Calculated properties

Q: What does r2SCAN + Landauer transport give for substitutional Al on the Si sublattice at the Σ3 (112)[1-10] symmetric tilt boundary in fluorite CoSi2 (number of solute atoms per unit GB area = 2.89 nm⁻²) (remark: this method missed its lab check on pure metals' clean boundaries; may not be converged)?
A: The impurity-induced excess boundary resistance (resistance × area) is 0.16 fΩ m², the resistance–area product (RA) is 1.86 fΩ m², the R̄ is 60.2 % and the ballistic Landauer conductance per unit area is 0.3230 ×10¹⁵ S/m².

Q: What does LDA + Landauer transport give for the Co-containing (21-31) twin boundary (TB) in HCP Ru (replacing Ru, 1.07 solute atoms per nm²) (remark: the same calculation in r2SCAN missed its lab check on pure metals' clean boundaries; what a magnetic solute adds depends strongly on the functional; the functionals differ on the solute's moment; may not be converged; its magnetic state is unsure)?
A: The impurity-induced excess boundary resistance (resistance × area) is 0.002 fΩ m², the resistance–area product (RA) is 0.761 fΩ m², the R̄ is 53.6 % and the ballistic Landauer conductance per unit area is 0.7039 ×10¹⁵ S/m².

Q: What does LAK + Landauer transport give for C at the grain boundary of a Σ5 (001) twist bicrystal of fcc Ir (interstitial solute, N/A = 2.71 nm⁻²) (remark: the same calculation in r2SCAN missed its lab check on pure metals' clean boundaries; may not be converged)?
A: The impurity-induced excess boundary resistance (resistance × area) is -0.014 fΩ m², the resistance–area product (RA) is 0.610 fΩ m², the R̄ is 54.8 % and the ballistic Landauer conductance per unit area is 0.8995 ×10¹⁵ S/m².

Task: estimate the LAK + Landauer transport result for Mg at the grain boundary of a Σ5 (001) twist bicrystal of fcc Rh (replacing Rh, 2.77 solute atoms per nm²) (remark: the same calculation in r2SCAN missed its lab check on pure metals' clean boundaries; may not be converged).
Answer: impurity-induced excess boundary resistance (resistance × area) 0.137 fΩ m², resistance–area product (RA) 0.512 fΩ m², R̄ 55.1 % and ballistic Landauer conductance per unit area 1.076 ×10¹⁵ S/m²

Task: estimate the LAK + Landauer transport result for the MnP-type NiSi (011) twin boundary with Ru in place of Si (number of solute atoms per unit GB area = 3.01 nm⁻²) (remark: the same calculation in r2SCAN missed its lab check on pure metals' clean boundaries; the solute changed the boundary's structure; may not be converged).
Answer: impurity-induced excess boundary resistance (resistance × area) 0.86 fΩ m², resistance–area product (RA) 2.74 fΩ m², R̄ 60.6 % and ballistic Landauer conductance per unit area 0.2207 ×10¹⁵ S/m²

Q: What does r2SCAN + Landauer transport give for Cu at the coherent twin boundary of a Σ3 (111)[1-10] symmetric tilt bicrystal of fcc Al (replacing Al, 1.21 solute atoms per nm²) (remark: this method missed its lab check on pure metals' clean boundaries; the solute hardly binds there; the solute's site lies off the boundary plane; the functionals differ widely on the added resistance; may not be converged)?
A: The impurity-induced excess boundary resistance (resistance × area) is -0.012 fΩ m², the resistance–area product (RA) is 0.124 fΩ m², the R̄ is 14.7 % and the ballistic Landauer conductance per unit area is 1.192 ×10¹⁵ S/m².

Task: estimate the r2SCAN + Landauer transport result for Mg at the Σ13 (510)[001] symmetric tilt grain boundary in bcc Mo (substituting for Mo, 3.95 solute atoms per nm²) (remark: this method missed its lab check on pure metals' clean boundaries; may not be converged).
Answer: impurity-induced excess boundary resistance (resistance × area) 0.413 fΩ m², resistance–area product (RA) 1.00 fΩ m², R̄ 55.3 % and ballistic Landauer conductance per unit area 0.5527 ×10¹⁵ S/m²

Q: What does PBEsol with spin–orbit coupling + Landauer transport give for B at the Σ = 5 (310)[001] symmetric tilt grain boundary in bcc W (interstitial solute, N/A = 3.15 nm⁻²) (remark: the same calculation in r2SCAN missed its lab check on pure metals' clean boundaries; the solute changed the boundary's structure; may not be converged)?
A: The impurity-induced excess boundary resistance (resistance × area) is 0.25 fΩ m², the resistance–area product (RA) is 1.49 fΩ m², the R̄ is 54.6 % and the ballistic Landauer conductance per unit area is 0.3665 ×10¹⁵ S/m².

Task: estimate the PBEsol + Landauer transport result for cobalt at the symmetric [-111] tilt boundary Σ7 (321) of fcc copper (replacing Cu, 4.18 solute atoms per nm²) (remark: the same calculation in r2SCAN missed its lab check on pure metals' clean boundaries; the solute hardly binds there; the solute's site lies off the boundary plane; the functionals differ widely on the added resistance; what a magnetic solute adds depends strongly on the functional; may not be converged).
Answer: impurity-induced excess boundary resistance (resistance × area) 0.32 fΩ m², resistance–area product (RA) 0.476 fΩ m², R̄ 35.3 % and ballistic Landauer conductance per unit area 0.7418 ×10¹⁵ S/m²

Task: estimate the PBEsol + Landauer transport result for interstitial O at the Σ3 (112)[1-10] symmetric tilt grain boundary in L12 Al3Sc (number of solute atoms per unit GB area = 1.22 nm⁻²) (remark: the same calculation in r2SCAN missed its lab check on pure metals' clean boundaries; may not be converged).
Answer: impurity-induced excess boundary resistance (resistance × area) 0.020 fΩ m², resistance–area product (RA) 1.76 fΩ m², R̄ 49.8 % and ballistic Landauer conductance per unit area 0.2833 ×10¹⁵ S/m²

Q: What does LAK + Landauer transport give for Zn substituting for Cu at the Σ5 (310)[001] symmetric tilt grain boundary in θ-CuAl2 (number of solute atoms per unit GB area = 1.1 nm⁻²) (remark: the same calculation in r2SCAN missed its lab check on pure metals' clean boundaries; may include another fault beside the boundary; the solute hardly binds there; the solute's site lies off the boundary plane; may not be converged)?
A: The impurity-induced excess boundary resistance (resistance × area) is 0.015 fΩ m², the resistance–area product (RA) is 0.539 fΩ m², the R̄ is 32.9 % and the ballistic Landauer conductance per unit area is 0.6103 ×10¹⁵ S/m².

Q: What does r2SCAN + Landauer transport give for the Σ7(321)[-111] symmetric tilt GB of CsCl-type RuAl with P replacing Ru (number of solute atoms per unit GB area = 1.0 nm⁻²) (remark: this method missed its lab check on pure metals' clean boundaries; may not be converged)?
A: The impurity-induced excess boundary resistance (resistance × area) is 0.2 fΩ m², the resistance–area product (RA) is 1.32 fΩ m², the R̄ is 64.4 % and the ballistic Landauer conductance per unit area is 0.4869 ×10¹⁵ S/m².

Task: estimate the PBEsol + Landauer transport result for Cu substituting for Al at the Σ5 (210)[001] symmetric tilt grain boundary in CsCl-type NiAl (5.45 solute atoms per nm²) (remark: the same calculation in r2SCAN missed its lab check on pure metals' clean boundaries; may not be converged).
Answer: impurity-induced excess boundary resistance (resistance × area) 0.159 fΩ m², resistance–area product (RA) 0.942 fΩ m², R̄ 49.1 % and ballistic Landauer conductance per unit area 0.5208 ×10¹⁵ S/m²

Task: estimate the PBEsol + Landauer transport result for substitutional Al on Ti sites at the (131) twin boundary in C54 TiSi2 (2.74 nm⁻² solute, setting a < b < c) (remark: the same calculation in r2SCAN missed its lab check on pure metals' clean boundaries; may not be converged).
Answer: impurity-induced excess boundary resistance (resistance × area) 0.1 fΩ m², resistance–area product (RA) 2.02 fΩ m², R̄ 55.7 % and ballistic Landauer conductance per unit area 0.2758 ×10¹⁵ S/m²